Calculated properties

HSE06 predicts that a (101) slab of Cr8Rh (I4/mmm) (8.1 Å film) has a calculated Eg of 0.00 eV. r²SCAN gives a (11-20) slab of CoCuAl5 (R3m) (4.2 Å film) an average distance from each atom to its closest neighbor of 2.521 angstrom, a geometric slab thickness excluding atomic radii of 2.929 angstrom and a shortest interatomic distance of 2.303 angstrom. PBEsol gives a (110) slab of Ti2Pt2InBi (I-42d) (6.6 Å film) an E_surf of 1.61 J m⁻². r²SCAN gives Na substituting for Li in CsLiHgTe2 (I-4m2) (1 in 5) a ΔE_sub of 0.21 eV. r2SCAN+D3(BJ)-ATM+SOC gives a sheet of Hf2NbSnS8 (P2/m) (2 layers) a vacuum work function of 5.60 eV. MACE-MPA-0 (machine-learned potential) predicts that a (001) slab of Mn2Ge (I4/mmm) (12.3 Å film) has an E_surf of 0.90 J m⁻². HSE06 gives BaIr2As2 (I4/mmm) an average DOS within approximately ±0.2 eV of the Fermi level of 0.435 states/eV per atom. HSE06 predicts that a neutral C interstitial defect in Mg4IrCu (P4/mmm) (24-atom cell, from the pure elements) (remark: doubtful: it includes the strain energy of another functional's geometry) has a defect formation energy of 1.90 eV. vdW-DF-C09 gives Ca2SCl2 (R-3m) a V/N of 24.9 Å^3/atom. r²SCAN predicts that a neutral F vacancy (site 2 of 6) in a sheet of MnAs2F12 (45-atom cell, from the pure elements) (remark: doubtful: it includes the strain energy of another functional's geometry) has a defect formation energy of 4.44 eV. HSE12 gives the (110) surface of In3Ga2Te5 (I4/mmm) (6.1 Å film) (remark: doubtful: it includes the strain energy of another functional's geometry) an E_surf of 0.11 J m⁻². PBEsol gives Pb substituting for Sb in AmSb (R-3m) (1 in 14) a net spin magnetic moment per cell of 0.000 μ_B and a largest on-site spin moment of 6.225 μ_B. PBEsol gives TiCuAl3 (P3m1) an average DOS within approximately ±0.4 eV of the Fermi level of 0.582 states/eV per atom. rVV10 gives ZrSnPtSe3Te3 (Cm) an average DOS within approximately ±0.4 eV of the Fermi level of 0.303 states/eV per atom and a mixing energy relative to ZrPt2Se3Te3 and ZrSn2Se3Te3 in the P3m1 structure of -5.663 meV/atom. r²SCAN predicts that a neutral Ni vacancy in Fe3Ni (R-3m) (32-atom cell) has a mean radial displacement of the defect's first coordination shell (positive outward) of -0.067 angstrom and a displacement d_max of the most displaced host atom of 0.077 angstrom. PBEsol predicts that a neutral La vacancy in La2AgBi (P4/mmm) (32-atom cell, from the pure elements) has a defect formation energy of 1.70 eV. TM gives Ti5Cu (Cmmm) an average DOS within approximately ±0.2 eV of the Fermi level of 1.465 states/eV per atom. HSE06+D3(BJ) predicts that a sheet of Sn3Pt2S10 (C2/m) (2 layers) has an EA of 4.54 eV. r²SCAN predicts that ZnFePO5 (P-1) has an a-axis lattice constant of 5.449 angstrom, a b of 5.450 angstrom and a unit-cell parameter c of 7.003 angstrom. PBEsol predicts that a (11-20) slab of MgCu2Se2 (R-3m) (3.9 Å film) has an ionization potential (IP) of 4.98 eV. rev-vdW-DF2 predicts that Al substituting for Ge (5-fold site) in Ni2ZrGe2 (P4/nmm) (1 in 16) has an average DOS within approximately ±0.4 eV of the Fermi level of 0.547 states/eV per atom. MS-PBEl gives a (10-10) slab of Be2Ru (P63/mmc) (11.2 Å film) an average DOS within approximately ±0.2 eV of the Fermi level of 0.671 states/eV per atom. PBEsol gives the (11-20) surface of Ti2Mo3 (R-3m) (6.6 Å film) a vacuum work function of 4.70 eV. PBEsol gives Hg substituting for Ga in Ga2Te5 (I4/m) (1 in 16) a ΔE_sub of 1.10 eV.